When a surface Al atom (bonded to 5 O; 1.4 Å below the adsorbate-free surface's top heavy atom) beside intact adsorbed WF6 on hydroxylated α-Al2O3(0001), with 15.3 bridging OH per nm² (coverage 0.73 per nm²) is calculated with HSE06 ΔSCF on r²SCAN+rVV10 geometries (remark: its lab check passed, but had no case like this; its calibration, in a metal, may not carry over; a bond of the surface opens), the Al 2p3/2 core-electron binding energy (CEBE) from the adsorbate-free substrate's vacuum level on a scale anchored to one measured line is 77.94 eV.